Calculated properties

Calculations on orthorhombic InGa₂P₃ (space group #36) (+2.4% biaxial strain parallel to (100)) with DFT (r2SCAN) yield a lowest optical phonon at the zone centre (negative if imaginary) of 57.46 cm⁻¹.
With rVV10, we obtain for monoclinic Sb₆S₃Se₂Te₄ (space group #8) (at 4.5 GPa) a longest distance from Te to its first shell of neighbours of 3.142 Å and a change in volume of -9.443 %.
Calculations on rhombohedral Nb₂Mn₃Si (space group #166) with PBEsol+SOC yield a density of states within about 0.2 eV of the Fermi level of 0.979 states/eV per atom, a largest spin moment on one atom of 1.139 μB and a largest orbital moment on one atom, in size of 0.002 μB.
Calculations on CdMgSSe (space group Pm) with SCAN+rVV10 yield a volume of 25 Å³ per atom.
Calculations on Hf4RuCo (space group I422) with HSE03 yield a density of states within about 0.2 eV of the Fermi level of 0.688 states/eV per atom.
With PET-OMAD-S (machine-learned potential), we obtain for rhombohedral Na₂ZnGeCl₆ (space group #146) a bulk modulus of 14 GPa.
Calculations on orthorhombic Li₂MgCdBiSb (space group #25) with hybrid DFT (HSE06) yield a volume of 25 Å³ per atom.
Calculations on orthorhombic ordered Sn₀.₂₅Si₀.₇₅ (space group #42) with PET-OMAD-S (machine-learned potential) yield a bulk modulus of 66 GPa.
Calculations on monoclinic Y₆Zn₄InGa (space group #12) with DFT (r2SCAN) yield a formation energy of -0.5 eV per atom.
With LAK, we obtain for Heusler HfPd₂In a volume of 18 Å³ per atom.
Calculations on CdZn3Se2Te2 (space group R3m) (+2.25% uniaxial strain along [11-20]) with hybrid DFT (HSE06) (remark: without LO-TO splitting) yield a highest zone-center phonon of 221 cm⁻¹.
Calculations on low-temperature orthorhombic sodium cyanide (space group #59) with hybrid DFT (HSE06) yield a calculated smallest direct gap of 7.086 eV.
With PBEsol+D3(BJ), we obtain for hexagonal BaGeSb (space group #187) a formation energy of -0.6 eV per atom.
Calculations on tetragonal TiIn₃ (space group #139) with hybrid DFT (HSE06) yield a volume of 21 Å³ per atom.
With DFT (PBEsol), we obtain for monoclinic K₂Cd₂STe₂ (space group #12) a bulk modulus of 19 GPa.
Calculations on trigonal Sc₃GeTe₂ (space group #164) with DFT (PBEsol) yield a formation energy of -1.1 eV per atom.
With HSE12, we obtain for W2SiGe (space group Cmmm) (on the lattice of Ti2SiGe) a calculated band gap of 0.0 eV.
With hybrid DFT (HSE06), we obtain for orthorhombic VTaP₂ (space group #26) a formation energy of -0.9 eV per atom.
With DFT (PBEsol), we obtain for rhombohedral TiTaRe₂Mo₄ (space group #166) a lowest optical phonon at the zone centre (negative if imaginary) of 128.2 cm⁻¹, a resistivity from phonons at 300 K (in the basal plane) of 6.405 μΩ cm, a resistivity from phonons at 300 K (along c) of 6.503 μΩ cm, an electron-phonon coupling constant λ of 0.184 and an electrons' mean free path at 300 K of 20.78 nm.
Calculations on Cu3Au-type MnZn₃ with MACE-MPA-0 (machine-learned potential) (remark: not the ground state; without LO-TO splitting) yield a highest zone-center phonon of 196 cm⁻¹.
Calculations on tetragonal La₂LuSnN (space group #123) with DFT (PBEsol) yield an elastic constant C33 of 166.6 GPa, an elastic constant C44 of 54.64 GPa, a Drude plasma energy (mean over directions) of 3.904 eV, a Drude plasma energy (in the basal plane) of 3.910 eV, a Drude plasma energy (along c) of 3.891 eV and a resistivity times mean free path, ρλ (mean over directions) of 13.91 10⁻¹⁶ Ω m².
With OFR2, we obtain for tetragonal TaW₃ (space group #123) a density of states within about 0.2 eV of the Fermi level of 0.359 states/eV per atom and a mean Fermi velocity of 7.754 10⁵ m/s.
Calculations on tetragonal CaAg₃Ga (space group #107) with DFT (PBEsol) yield a density of 7.095 g/cm³, a mean distance to the nearest neighbour of 2.677 Å, a lattice constant a of 4.129 Å, a lattice constant c of 11.90 Å and a mean distance from the Ca site to its 18 nearest neighbours of 3.481 Å.
With hybrid DFT (HSE06), we obtain for RhNiCu (space group P4mm) a density of states within about 0.2 eV of the Fermi level of 0.407 states/eV per atom, a spin polarisation near the Fermi level of -43.46 % and a largest spin moment on one atom of 1.242 μB.
Calculations on Al3InAsSb3 (space group Cm) with DFT (PBEsol) yield a bulk modulus of 55 GPa.
Calculations on Ti3GeO8 (space group Pmmm) with DFT (PBEsol) yield a calculated band gap of 1.4 eV.
Calculations on half-Heusler LiMgSb (same cell size and shape as LiMgBi) with GW (G0W0@PBE) yield a calculated smallest direct gap of 2.269 eV.
With AK13, we obtain for In5GaSb6 (space group P31m) a calculated smallest direct gap of 0.269 eV.
With hybrid DFT (HSE06), we obtain for rhombohedral Mg₃BeS₂Se₂ (space group #160) a calculated band gap of 3.6 eV.
With rVV10, we obtain for orthorhombic WOF₃ (space group #63) (ε_biax = +2.4% in the (100) plane, all other strains zero) a lowest optical phonon at the zone centre (negative if imaginary) of 93.31 cm⁻¹.
Calculations on rhombohedral CaCuF₆ (space group #148) with hybrid DFT (HSE06) (remark: doubtful: the run may have ended in a false, metastable or unconverged electronic or spin state) yield a spin polarisation near the Fermi level of 100 % and a largest spin moment on one atom of 0.865 μB.
With DFT (r2SCAN), we obtain for KScSe2 (space group R-3m) a calculated smallest direct gap of 2.354 eV.